Computed values

gallium(III) nitride, Pt incorporated on the Ga sublattice (PtGa), Q = +2, S = 1/2, point group ~Cs
functional: DD-PBE0 on HSE06 geometries
total spin population on the Ga atoms: 0.04 electrons
total spin population on the N atoms: 0.56 electrons
total spin population on the Pt atoms: 0.40 electrons